When 2H-tungsten(IV) selenide (space group P63/mmc) (+3% uniaxial strain along [11-20]) is calculated with r2SCAN+D3(BJ), the energy relative to the unstrained cell is 10.12 meV/atom and the uniaxial stress, positive in tension is 5.134 GPa.